Calculated properties

Au1 Sb1 Sn1 (F4̄3m) was studied in r²SCAN, where its B0 equals 74 GPa.
Bi3 Cd3 Ga1 In2 S3 (Cm) was studied in MACE-MPA-0 (machine-learned potential), where its B0 equals 41 GPa.
Cu1 Ga1 Zn2 (P6₃/mmc) was studied in PET-OMat-S (machine-learned potential), where its B0 equals 78 GPa.
Within PET-OMat-S (machine-learned potential), Sc2SnS4 (C2/m) is found to have a B0 of 53 GPa.
Within GGA-PBEsol, Cu1 La2 Ni1 Sb2 (P6̄m2) is found to have a B0 of 85 GPa.
Tl2O6BrCl (R3m) was studied in GGA-PBEsol, where its B0 equals 19 GPa.
Hf1 S4 Te1 (C2/m) was studied in rVV10, where its B0 equals 36 GPa.
Mo1 S8 Sn2 Zr1 (C2/m) was studied in PET-MAD-S 1.6 (machine-learned potential), where its B0 equals 39 GPa.